Calculated properties

rev-vdW-DF2 run on pristine Nb(110), ordered monolayer of the thiol C10H5F17S (R-SH → RS* + ½ H2, R = 1H,1H,2H,2H-perfluorodecyl), Γ = 3.26 molecules nm⁻², 1/cell finished: count of tail torsion angles in the gauche state = 0 per cell, average number of bonds between adsorbate and surface, N_b = 4 per molecule, avg. bond length, adsorbate S to substrate Nb = 2.62 Å